Calculated properties

- O interstitial in amorphous In-Zn-O (In:Zn = 5:1), at a site where it rests at charge 0 as a peroxide ion, with O bonded to In at 2.24 Å, In at 2.26 Å, In at 2.48 Å, and O bonded to Zn at 1.99 Å, In at 2.16 Å, In at 2.47 Å, Fermi level at the conduction band minimum, against ½O2: DFT-r2SCAN (remark: a learned potential made the glass; not checked against measurements, and a related check on crystals missed; a single hole may be bound too weakly; one site in one model; a lower form of another sort isn't counted) E_f (q = -1) 0.13 eV
- reaction Ta(HN(CH3)2)N* → TaN* + HN(CH3)2* on N-terminated ε-TaN(10-11): r2SCAN+rVV10//rev-vdW-DF2 (remark: this method puts whole depositions too far uphill) ΔE of reaction with adsorbates at infinite separation -0.12 eV